DFT results

Crystal  Symmetry  Functional  Transverse acoustic velocity v$_T$ in polycrystalline form [km s⁻¹]  Debye temperature Θ$_D$ from the average sound velocity [K]
LiVSe$_3$  Cm  DFT-PBEsol  1.146  133.6
magnesium pyrovanadate (Mg$_2$V$_2$O$_7$)  C2/m  DFT-PBEsol  3.668  534.2
CsRb$_3$TeHI  Imm2  PET-MAD-S 1.6+D3(BJ) (machine-learned potential)  1.386  132.9
LaYTl2S4  P2/m  DFT-PBEsol  2.073  230.4
Ba$_2$SnS$_4$  Ama2  DFT-PBEsol  1.887  203.4
Ga2SeSTe  Cc  PET-OMAD-S (machine-learned potential)  1.971  216.5
MnCo$_3$Ni  Cm  MEAM (force field)  2.927  436.8
In2SnTe4S  P1  DFT-PBEsol  1.286  129.5